First-principles data

With DFT (r2SCAN), we obtain for an O atom (bonded to 1 In, 1 Ga and 2 Zn; 2.98 Å from the defect) at an O vacancy holding one H (charge +1; as H on metal; the missing O was bonded to 2 Ga and 2 Zn; nearest metals Ga at 1.8 Å, Ga at 1.9 Å, Zn at 2.5 Å, Zn at 2.7 Å and Zn at 3.3 Å) in a-InGaZnO (In:Ga:Zn = 1:1:4) (remark: such values missed their lab check; a learned potential made the glass; includes a lasting rearrangement of the glass) a nuclear quadrupole coupling constant C_Q of ¹⁷O of 3.33 MHz and an electric field gradient asymmetry parameter of 0.86.
With rev-vdW-DF2//r2SCAN+rVV10, we obtain for the reaction O-H* + Zr(NMe2)4 → O-Zr(NMe2)3* + HNMe2 (first ligand exchange) on amorphous HfO2 with 6.7 OH per nm² (1.19 nm² cell) (remark: r2SCAN+rVV10 missed its lab check on barriers; no saddle was found; one patch of a glass that a learned potential made; the barrier from the intact adsorbed state is unknown) an energetic span δE, max(Ej − Ei) with state j after state i, desorption included of 0.72 eV.
Calculations on an F atom (in F5Mo; bonded to Mo; one of 2 alike) of reacted MoF6 (split into F5MoO (with O from the slab, on In) and F (on In)) on (111)-oriented bixbyite In₂O₃ with a bare surface (adsorption density 0.56 nm⁻²) with PBEsol ΔSCF on r2SCAN+rVV10 geometries (remark: not checked against measurements; other products may be lower; less sure, as electrons probably drifted into a level that the hole pulls down) yield a F 1s XPS chemical shift referenced to the F atom bonded to Mo in the free MoF₆ molecule of -2.05 eV.
With r2SCAN+rVV10, we obtain for GaN, layered hexagonal, buckling suppressed by constraint, cation-site dopants Zn (16.7%) and Ti (16.7%) (film constrained in plane to the (0001) net of the wurtzite phase, equibiaxial strain 0%, alloy modeled by one Ga₃₂Zn₈Ti₈N₄₈ SQS) an ECN of Ga of 3.1, an average bond length lav of Ga of 1.857 Å, an ECN of Zn of 3.1, an average bond length lav of Zn of 1.911 Å, an ECN of Ti of 3.7 and an average bond length lav of Ti of 1.900 Å.
With rev-vdW-DF2//r2SCAN+rVV10, we obtain for the reaction GeH3* → GeH2* + H* (decomposition of an adsorbed fragment; the group's H moves to a surface Ge atom that is three or more bonds from its site) at the two atoms of one dimer (Ge-GeH3 and Ge-H) on otherwise clean Ge(001)-2×1, strained by −1.5% in its plane (2.48 nm² cell) (remark: not checked against measurements) a ΔE_rxn of 0.51 eV and an E_rxn to the product, at the best site located of -0.28 eV.
With rev-vdW-DF2, we obtain for an ordered monolayer of the amine C8H19N (R-NH2 → RNH2*, R = octyl) on bare rutile SnO₂(110) (packing density 4.66 molecules/nm², 2 per supercell) (remark: sensitive to the slab's thickness; not every molecule is bonded to the surface) a number of tail bonds in the gauche conformation of 0 per cell, an avg. no. of bonds to substrate of 0.5 per molecule and a distance from the adsorbed molecule's N to the surface Sn it is bonded to of 2.25 Å.
With optB88-vdW//rev-vdW-DF2, we obtain for the reaction C2H2* → 2 CH* on Al-terminated θ-CuAl2(001) precovered with 5.5 N per nm² (simulation cell of 1.46 nm² in the surface plane) (remark: the same calculation in rev-vdW-DF2 missed its lab check on clean surfaces' barriers; the barrier may be too high, as the path starts above the reactants' lowest state; the surface itself rearranges; the layer rearranges into a higher form than its reference, and a lower one may exist) an ETS(covered) − ETS(clean), both relative to the gas phase of -0.21 eV.
With HSE06 on r2SCAN geometries, we obtain for a Ga atom (bonded to 4 O; 2.94 Å from the defect) at an O vacancy (charge +2; the missing O was bonded to 4 Zn; nearest metals Zn at 1.9 Å, Zn at 2.0 Å, Zn at 2.3 Å, Zn at 2.4 Å and Ga at 2.9 Å) in gallium zinc oxide (amorphous, 1 Ga per 5 Zn) (remark: such values missed their lab check; a learned potential made the glass) a ⁷¹Ga NMR quadrupolar coupling parameter C_Q of 18.4 MHz.
Calculations on Mg,Nb-codoped polar orthorhombic ZrO₂ (Pca2₁) with 6.25% Mg and 12.5% Nb on the cation sites (0 GPa, Zr₂₆Nb₄Mg₂O₆₄ quasirandom supercell, single configuration, single domain, 1-axis on the long axis, 3-axis on the polarization vector as defined from cubic fluorite) with DFT (LDA) (remark: not checked against measurements) yield an elastic tensor component C11 of 371 GPa, an elastic tensor component C22 of 375 GPa, an elastic tensor component C33 of 362 GPa, an elastic tensor component C23 of 125 GPa, an elastic tensor component C13 of 113 GPa and an elastic tensor component C12 of 150 GPa.
With PBEsol on r2SCAN+rVV10 geometries, we obtain for a shorted capacitor of wurtzite AlN (0001) between Pt(111) electrodes (8 cation planes thick, fcc Pt strained to fit the film, abrupt single-domain model, with 1/3 N added for each outermost cation at its top interface, polarized toward the top interface) (remark: not checked against measurements; an electrode reconstructed; an electrode reconstructed in the reference capacitor; includes any change in the interface's reconstruction) a ΔE(stoichiometric → N-rich interface), with N taken from N₂ at 0 K, uncorrected of 1.09 eV per N added.
With PBE0-D3(BJ)/SMD//B3LYP-D4, we obtain for the reaction SiH(SiH₃)₂-SiH₃ + F⁻ (Si-Si cleavage, aqueous, Si cluster model) (microsolvated by 2 extra waters, 1 mol/L etchant, associative route) (remark: this method missed its lab check) an overall free-energy barrier ΔG‡ (25 °C, largest climb from the reactants or any earlier minimum) of 108.6 kJ/mol and a log10 of the Eyring rate constant per bond (s⁻¹) at 25 °C and 1 M etchant of -6.2.
With PBEsol on HSE06 geometries, we obtain for the F_O-Hf_Y complex in cubic Y₂O₃ (space group Ia-3) (charge -1, spin 1/2, on the Y site with 6 O at a mean 2.28 Å, about C1 symmetry, nucleus: Y with 6 O at 2.24 to 2.38 Å, 3.71 Å from the atom with the most spin) a site spin magnetisation (Voronoi-cell integration) of 0.125 electrons.
With HSE06 on r2SCAN geometries, we obtain for an O atom (bonded to 3 Ga; 3.74 Å from the defect) at an O vacancy (charge 0; the missing O was bonded to 3 Ga; nearest metals Ga at 1.6 Å, Ga at 1.8 Å, Ga at 2.1 Å, Ga at 3.1 Å and Ga at 3.3 Å) in amorphous-phase Ga₂O₃ (remark: such values missed their lab check; a learned potential made the glass) a nuclear quadrupole coupling constant C_Q of ¹⁷O of 6.11 MHz.
Calculations on an ordered monolayer of the silanetriol C8H20O3Si (O-H* + R-Si(OH)3 → O-Si(OH)2R* + H2O, R = octyl) on α-quartz SiO2(10-10) with 7.6 vicinal silanols per nm² (3.82 molecules per nm², 1 per cell) with rev-vdW-DF2 (remark: this kind of calculation missed its lab check; such changes were mostly too negative; the silanes aren't cross-linked) yield a ΔWF upon coating (vacuum-level offset, band bending not included) of -0.34 eV.
Calculations on the C_Al-V_O complex in α-Al₂O₃ (space group R-3c) (spin-polarized, total moment 0 μB at charge state +1 and 1 μB at charge state 0, not the lowest-energy structure but a metastable one at charge state 0) with DD-r2SCAN + one-dimensional multiphonon theory with HSE06 coupling (remark: one charge is never the lowest (negative U); from an extrapolated curve; other routes probably dominate; depends on where the coupling is taken; such values missed their lab check badly, and real capture can be far faster) yield a direct multiphonon electron capture cross-section at 300 K, charge state +1 of 3.2e-22 cm².
With DFT (r2SCAN), we obtain for Cr diffusion via vacancies in RhSi (space group Pnma) (at a Rh lattice site with a paired Rh vacancy, cell axes ordered b < a < c) a Bader charge on Cr at the saddle point of 0.73 e, a local magnetic moment on Cr in the transition state of 2.45 μB, a transition-state relaxation volume of 1.8 Å³, a minimum Cr-Si distance at the transition state of 2.42 Å and a minimum Cr-Rh distance at the transition state of 2.84 Å.
With r2SCAN ΔSCF on r2SCAN+rVV10 geometries, we obtain for a surface Ta atom (bonded to 5 N, and to I of the adsorbate; 0.6 Å below the adsorbate-free surface's top heavy atom; one of 2 alike) beside intact adsorbed SiH2I2 on bare cubic TaN(100), distorted (coverage 0.65 per nm²) (remark: its lab check passed, but had no case like this; the thin slab distorts; the surface is metastable, as it has a lower form; the slab is probably too thin, so it may be 0.4 eV off; its calibration, in a metal, may not carry over; at best metastable, as a reacted form is lower) a Ta 4f7/2 BE (vs. EF, one-point calibration to experiment) of 23.88 eV.
Calculations on a single H impurity on a subsurface Ni site 2.0 Å deep in ferromagnetic Ni(111) (vacancy formation included, H at the side of the vacancy) with r2SCAN+rVV10 on rescaled rev-vdW-DF2 geometries (remark: the same calculation in rev-vdW-DF2 missed its lab check on pure metals) yield a substitutional energy of H in place of Ni (H from ½ H₂ gas, Ni to FM bulk Ni) of 1.17 eV and an energy of segregation from the corresponding site 4.0 Å deep to this site (negative if favorable) of -0.32 eV.
With HSE06 ΔSCF on r2SCAN geometries, we obtain for a Zn atom (neighbours O at 1.86, 2.00, 2.09 and 2.29 Å; nearest metal Ga at 2.85 Å; 3.85 Å from the defect) at an O vacancy (charge +2; the missing O was bonded to 2 Ga and 2 Zn; nearest metals Ga at 2.1 Å, Ga at 2.3 Å, Zn at 2.4 Å, Zn at 2.7 Å and Ga at 3.6 Å) in gallium zinc oxide (amorphous, 2 Ga per 1 Zn) (remark: not checked against measurements; a learned potential made the glass; without the cell's charged background, about 0.2 eV higher per unit of positive charge) a Zn 2p XPS binding energy shift vs. the mean over Zn atoms in the defect-free film of 0.26 eV.
With DLPNO-CCSD(T)/CBS//B3LYP-D4 plus ωB97M-V/SMD solvation, we obtain for CH₃C(O)OOH + SiF₂(OH)(GeH₃) → CH₃COOH + SiF₂(OH)(OGeH₃) (in water) (undissociated solutes at 1 mol L⁻¹ in pure water, no explicit solvent molecules) (remark: checked against only a few measurements) a ΔG of reaction (25 °C) of -482.0 kJ/mol.
With HSE06 ΔSCF on r2SCAN geometries, we obtain for an O atom (neighbours Zn at 2.01 Å (which has 4 O), In at 2.12 Å (5 O), In at 2.15 Å (5 O), Ga at 2.19 Å (4 O); 3.83 Å from the defect) at an O vacancy holding one H (charge -1; as H on metal; the missing O was bonded to 2 In and 1 Zn; nearest metals In at 1.8 Å, In at 1.9 Å, Zn at 2.2 Å, Ga at 2.8 Å and Ga at 3.0 Å) in amorphous InGaZnO4 (remark: not checked against measurements; a learned potential made the glass; the structure isn't a minimum in HSE06; it may ionize in a larger cell; metals trap two of the electrons, and in HSE06 such forms are almost never as stable as charge +1; without the cell's charged background, about 0.2 eV higher per unit of positive charge) an O 1s XPS binding energy shift vs. the mean over O atoms in the defect-free film of -0.22 eV.
With rev-vdW-DF2, we obtain for the band of the Ga-N stretch of NH2 bonded to Ga (mixed with the antisymmetric Ga-N stretch of NH bonded to three Ga; 6 modes per cell) on saturated GaN(10-10) with one Ga–NH₂ bond per topmost Ga and one N–H bond per topmost N (lateral cell size 1.0 nm²) (remark: not checked against measurements) an IR band intensity per simulation cell (electric field along the surface normal) of 86 km/mol.
Calculations on a P atom (in C4H10O3P; bonded to 3 O and C) of reacted BuPO3H2 (split into C4H10O3P (on Mo) and H (on O)) on Mo(110)-(2×1) with 0.5 ML of O in threefold hollow sites (adsorption density 0.55 nm⁻²) with r2SCAN on r2SCAN+rVV10 geometries (remark: other products may be lower) yield an atoms-in-molecules (AIM) charge on P in the ground state of 3.44 e, a final-state Bader charge of P, including the core-hole charge of 2.73 e and a number of electrons gained by the adsorbate on core-hole formation from Bader analysis, which overestimates the charge transfer of 0.37.
With HSE06 ΔSCF on r2SCAN+rVV10 geometries, we obtain for a surface Si atom (bonded to Si and 2 Ge, and to C of the adsorbate; 0.7 Å below the adsorbate-free surface's top heavy atom) beside intact adsorbed CO on adsorbate-free (100) surface of Si₀.₅Ge₀.₅ with p(2×2)-ordered tilted dimers (adsorption density 0.82 nm⁻²) (remark: one random arrangement of the alloy) a Si 2p3/2 core ionization energy (relative to the vacuum level of the surface with no adsorbate, calibrated using one experimental peak) of 104.90 eV and a Si 2p3/2 core-level shift with respect to the substrate line of 0.67 eV.
Calculations on Zn diffusion via vacancies in ZrC (space group Fm-3m) (replacing carbon, with a carbon-site vacancy as its partner) with DFT (r2SCAN) yield a magnetic moment of the zinc atom in the minimum-energy configuration of 0 μB, a relaxation volume Ω_rel of the lowest-energy state of 12.7 Å³ and a shortest Zn-Zr distance in the lowest-energy state of 2.56 Å.
With HSE06 (partly with r2SCAN force constants) + T-matrix and Boltzmann transport, we obtain for a Bi_Mg center in rock-salt MgO (+3 charge state, 1 × 10²⁰ defects per cm³, at 300 K within the relaxation time approximation, excluding scattering by free carriers) (remark: the same calculation in r2SCAN missed its lab check on dopants that give free carriers; the defect's scattering is probably a little low) a phonon frequency at 50% cumulative lattice thermal conductivity of 6.6 THz and a MFP at the 50% point of the phonon thermal conductivity accumulation function of 19 nm.
Calculations on outward diffusion of N at the stepped Ru(10-15) surface (1.0 N atoms/nm², from its most stable site 2.15 to 4.3 Å deep to that up to 2.15 Å deep) with RPBE on rescaled rev-vdW-DF2 geometries (remark: the same calculation in rev-vdW-DF2 missed its lab check) yield an overall barrier height excluding zero-point energy of 0.99 eV.
With DFT (r2SCAN), we obtain for the B_Al-V_N complex in wurtzite AlN (spin-polarized, total moment 1 μB at charge state +2 and 0 μB at charge state +1) (remark: such energies were too low in their lab check) an Eem^vert (e⁻ capture, initial q = +2) of 2.84 eV and a vertical hole photoionization energy of the defect in charge state +2 of 2.06 eV.
With DD-RSH-CAM, we obtain for a Rh_Mg center in MgZn₃Se₄ (space group P-43m) (ordered alloy) a PL FWHM (300 K, hole capture, initial charge -1) of 0.34 eV.
Calculations on H₃PO₄-mediated Si–N bond cleavage in the Si(NH₂)₂(OH)-NHSiH₃ cluster model of SiN_x in water (microsolvated by 2 extra waters, 1 mol/L etchant, associative route) with ωB97M-V/C-PCM//B3LYP-D4 (remark: this method missed its lab check) yield a Gibbs free energy of the reactant complex relative to the separated reactants at 25 °C of -18.9 kJ/mol, a Gibbs free energy of the first transition state (Si-O bond formation and H transfer) relative to the separated reactants at 25 °C of 14.3 kJ/mol, a relative Gibbs energy of intermediate 1 (adduct, 25 °C, separated reactants = 0) of -45.9 kJ/mol, a Gibbs free energy of TS2 (Si–O bond formation) relative to the separated reactants at 25 °C of -16.9 kJ/mol, a ΔG of the second intermediate vs. separated reactants (adduct, 25 °C) of -31.5 kJ/mol and a relative free energy of TS3 (2 H transfers, 25 °C, isolated reactants = 0) of -5.9 kJ/mol.
With PBEsol on HSE06 geometries, we obtain for Cl on C's site next to P on Si's site in 4H-SiC (space group P63mc) (4H polytype, charge +1, spin 1/2, on the hexagonal site of C and the hexagonal site of Si, about Cs symmetry, nucleus: C with 4 Si at 1.88 to 1.90 Å, 4.4 Å from the atom with the most spin) a ¹³C isotropic hyperfine parameter a_iso of 21.5 MHz, an anisotropic ¹³C HFC A_aniso (A∥ = A_iso + 2A_aniso) of 1.28 MHz and a site spin magnetisation (Voronoi-cell integration) of 0.014 electrons.
With BEEF-vdW on rescaled rev-vdW-DF2 geometries, we obtain for B(ads) on the (Co,Si)-terminated (110) face of CoSi₂ (1.2 B/nm², most stable site) (remark: the same calculation in rev-vdW-DF2 missed its lab check on pure metals) a B adsorbate formation energy relative to BH₃(g) less 3/2 H₂(g) (negative means exothermic) of -0.07 eV.